Computed values

## Si(100)-(2×1), with one F on each dimer atom, etch step (*Si)2(*SiF)SiF + HF(g) → (*Si)(*SiF)SiF2 + *SiH (HF breaking the Si-Si back bond), 1.18 nm² cell
transition-state theory on RPBE//r2SCAN+rVV10 results
remark: r2SCAN+rVV10 missed its lab check on barriers
log10 of the rate of crossing the barrier in s⁻¹ (from the gas at 1 Torr, per free site, 25 °C): -22.1
log10 of the rate of crossing the barrier in s⁻¹ (from the gas at 1 Torr, per free site, 250 °C): -11.3
log10 of the rate of crossing the barrier in s⁻¹ (from the gas at 1 Torr, per free site, 600 °C): -5.5

## a-SiO₂ (1.4 free OH nm⁻²), etch step (*O)2SiF2 + Cl2(g) → (*O)SiClF2 + *OCl (Cl2 breaking the Si-O back bond; once the site has reacted with 1 HF), at the Si atom initially bonded to two F (1.58, 1.58 Å) and two O (1.59, 1.60 Å), 1.59 Å bond cleaved, 1.45 nm² surface cell
transition-state theory on r2SCAN+rVV10 results
remark: this method missed its lab check on barriers; a lower path may exist; one patch of a glass that a learned potential made; one site of one small amorphous model; the surface is metastable, as it has a lower form
log10 of the rate of crossing the barrier in s⁻¹ (from the gas at 1 Torr, per free site, 25 °C): -42.5
log10 of the rate of crossing the barrier in s⁻¹ (from the gas at 1 Torr, per free site, 250 °C): -23.4
log10 of the rate of crossing the barrier in s⁻¹ (from the gas at 1 Torr, per free site, 600 °C): -13.1
log10 of the rate constant of crossing the barrier in s⁻¹ (from the adsorbed state, 25 °C): -38.5
log10 of the rate constant of crossing the barrier in s⁻¹ (from the adsorbed state, 250 °C): -17.0
log10 of the rate constant of crossing the barrier in s⁻¹ (from the adsorbed state, 600 °C): -5.6